Within r2SCAN meta-GGA, Ti2ReIn (P4/mmm) is found to have a volume of 17 Å³/atom.
TbAl3(BO3)4 (R32) was studied in r2SCAN meta-GGA, where its shear modulus of elasticity equals 90 GPa and its Young's modulus equals 237 GPa.
YPd2In (Fm-3m) was studied in DFT (PBEsol), where its density equals 9.23 g/cm^3, its energy relative to competing phases equals -12 meV per atom and its density of states at the Fermi level equals 0.50 per eV per atom.
V2AlB6 (P6/mmm) was studied in r2SCAN meta-GGA, where its density equals 4.47 g/cm^3, its energy relative to competing phases equals 27 meV per atom, its cohesive energy of the solid equals 6.07 eV atom⁻¹ and its density of states at the Fermi level equals 0.24 per eV per atom.
The (310) surface of Co5Ga (C2/m) was studied in r2SCAN meta-GGA, where its surface energy σ equals 2.0 J/m².
Ge3TeS2 (C2/m) was studied in r2SCAN+rVV10, where its volume equals 24 Å³/atom.
Within DFT (PBEsol), ordered Hf0.5Ti0.5W2 (F-43m) is found to have a bulk modulus B_0 of 231 GPa.
RuAsTe (P2_1/c) was studied in r2SCAN+rVV10, where its shear modulus of elasticity equals 95 GPa and its Young's modulus equals 231 GPa.
Ta3Nb2Re (Cmmm) was studied in r2SCAN+rVV10, where its bulk modulus B_0 equals 221 GPa.
Li5SbO5 (C2/m) was studied in r2SCAN+rVV10, where its density equals 3.64 g/cm^3, its energy relative to competing phases equals 32 meV per atom and its cohesive energy of the solid equals 4.33 eV atom⁻¹.
Within r2SCAN meta-GGA, the (111) surface of TaRhSn (F-43m) (remark: may be polar) is found to have a surface energy σ of 2.1 J/m².
GaGeO3 (P-31m) was studied in HSEsol, where its net spin moment equals 0.0 Bohr magnetons per atom.
Within the study of doping limits (r2SCAN+rVV10, against HSE06's band edges), BaSn2P2 (R-3m) is found to have an n-type doping limit below the conduction band minimum of 0.39 eV and an E_pin(p-type) − E_VBM of -0.51 eV.
Within r2SCAN+U, Y24Cu7CoO48 (P-1) is found to have a volume of 13 Å³/atom.
Within r2SCAN+D4, CdMoTeO6 (P-42_1m) is found to have a static dielectric constant of 24.
Rb6Na4Tl13 (Im-3) was studied in r2SCAN+rVV10, where its density equals 6.93 g/cm^3, its energy relative to competing phases equals -17 meV per atom, its cohesive energy of the solid equals 1.93 eV atom⁻¹ and its density of states at the Fermi level equals 0.65 per eV per atom.
The (10-14) surface of YIn(BO3)2 (R-3) was studied in r2SCAN+rVV10, where its semilocal EA equals 2.41 eV and its semi-local DFT ionization potential (IP) equals 7.12 eV.
As3Se2 (R-3m) was studied in r2SCAN+rVV10, where its net spin moment equals 0.0 Bohr magnetons per atom.
The (010) surface of Ti2ZnN (Cmcm) (slab: large) was studied in RPBE, where its E_ads(F) from RPBE equals -1.253 eV.
Within r2SCAN meta-GGA, HoMnAl (Imma) is found to have a density of 6.96 g/cm^3, an energy relative to competing phases of -17 meV per atom and a density of states at the Fermi level of 0.79 per eV per atom.
Within r2SCAN meta-GGA, Er4Zr3O12 (P-1) is found to have a ΔH_f of -3.9 eV atom⁻¹.
Within r2SCAN meta-GGA, Zn4BeS5 (I-4) is found to have a density of 3.88 g/cm^3, an energy relative to competing phases of 9 meV per atom and a cohesive energy of the solid of 3.45 eV atom⁻¹.
Zr4Ru7Ge6 (Im-3m) was studied in r2SCAN meta-GGA, where its ΔH_f equals -0.7 eV atom⁻¹.
YRh3 (P6_3/mmc) was studied in r2SCAN+rVV10, where its net spin moment equals 0.0 Bohr magnetons per atom.